Simulation summary

In the lab, CuGaS0.5Se1.5 (alloy, I-42d) shows an optical gap of 1.67 eV (absorption).
Q: What does GW (G0W0 from r2SCAN) give for monoclinic Cu2Ga2Se3S in C2, #5?
A: The theoretical band-gap energy is 1.5 eV.

Q: What does HSE06 give for monoclinic K3TiV2O8 in C2/m, #12?
A: The theoretical band-gap energy is 1.4 eV.

Task: estimate the HSE06 result for tetragonal Ca5P3 in I4/mcm, #140.
Answer: theoretical band-gap energy 0.9 eV

Task: estimate the HSE06 result for trigonal Rb3Li2AgF9 in P-3m1, #164.
Answer: theoretical band-gap energy 0.9 eV

Task: estimate the HSE06 result for cubic Cs2KZnF6 in Fm-3m, #225.
Answer: theoretical band-gap energy 0.9 eV

Task: estimate the HSE06 result for Ba3MgPt2O9 in P63/mmc.
Answer: theoretical band-gap energy 0.4 eV

Task: estimate the HSE06 result for monoclinic CrVS3 in P21/m, #11.
Answer: theoretical band-gap energy 1.3 eV

In experiments on CsCuS6 (P-1), the band gap is 2.2 eV.
Q: What does G0W0 from r2SCAN, plus r2SCAN's shift by spin-orbit coupling give for triclinic CsCuS6 in P-1, #2 (lattice parameters and atomic positions from r2SCAN+rVV10)?
A: The theoretical band-gap energy is 2.2 eV.

Task: estimate the HSE06 result for monoclinic Li3Cu2PtO6 in C2/m, #12.
Answer: theoretical band-gap energy 0.8 eV

Task: estimate the GW (G0W0 from r2SCAN) result for Cu2ZnSiSeS3 in Cm.
Answer: theoretical band-gap energy 2.3 eV

Task: estimate the r2SCAN+rVV10 result for monoclinic C12H6KN4O2S in P21/m, #11.
Answer: theoretical band-gap energy 0.6 eV

Q: What does HSE06 give for trigonal LiPbMnCl6 in P-31c, #163?
A: The theoretical band-gap energy is 0.6 eV.

Q: What does HSE06 give for CsTlNpF6 in P312?
A: The theoretical band-gap energy is 4.1 eV.

Task: estimate the HSE06 result for monoclinic Na3Ca2ZrO6 in C2/m, #12.
Answer: theoretical band-gap energy 0.1 eV

Task: estimate the r2SCAN result for tetragonal Ba2CoN2 in I4/mmm, #139.
Answer: theoretical band-gap energy 0.7 eV

Task: estimate the HSE06 result for Ba5P3 in P63/mcm.
Answer: theoretical band-gap energy 0.8 eV